Ca₂MgPAs (space group Cmc2₁), (010) biaxial strain, ε = +1.6% by DFT-r2SCAN -> longest distance from Mg to its first shell of neighbours 2.737 Å, strain normal to the (010) plane -1.083 %